Calculated properties

[GGA-PBEsol] cubic InN(110) surface, 8.8 Å film: ionization potential = 5.24 eV
[r²SCAN] B3 AlAs(110) surface, 10.0 Å film: ionization potential = 5.63 eV [measured: AlAs (F-43m): ionisation energy = 6 eV]
[HSE06@PBE] AlInS₃(101̄0) surface (P6₃/mmc), 10.2 Å film: ionization potential = 6.37 eV
[LDA] AgI(110) surface (Fm3̄m), 10.6 Å film: ionization potential = 5.04 eV